DFT results

Mn₂CaNAs [#63] | SevenNet-l3i5 (machine-learned potential) | minimum optical phonon frequency ω_min at the Γ point (imaginary modes negative): 73.51 cm-1
MgCu₂SiSe₂Te₂ [#5] | GGA-PBEsol | minimum optical phonon frequency ω_min at the Γ point (imaginary modes negative): 47.82 cm-1
AgSbS [C2/m], at 1.5 GPa | r²SCAN | minimum optical phonon frequency ω_min at the Γ point (imaginary modes negative): 26.79 cm-1
AlCu₂Ti [#225], (001) biaxial strain, ε = +0.8% | EAM (force field) | minimum optical phonon frequency ω_min at the Γ point (imaginary modes negative): 153.5 cm-1
ordered HgSi₀.₂₅Ge₀.₇₅Te [#156], (0001) biaxial strain, ε = -0.75% | PET-OMat-S (machine-learned potential) | minimum optical phonon frequency ω_min at the Γ point (imaginary modes negative): 35.46 cm-1
K3La3S3Te2Se [Cm] | r²SCAN | minimum optical phonon frequency ω_min at the Γ point (imaginary modes negative): 63.61 cm-1 | average electronic part of the relative permittivity: 4.924 | n_avg (long-wavelength limit, mean over directions): 2.219
D03 GaFe₃ [#225], pressurized to 6 GPa | r²SCAN | minimum optical phonon frequency ω_min at the Γ point (imaginary modes negative): 194.0 cm-1
GaCuPdBa [#160], (0001) plane strained biaxially by +3%, remaining dimensions unchanged | r²SCAN | minimum optical phonon frequency ω_min at the Γ point (imaginary modes negative): 41.08 cm-1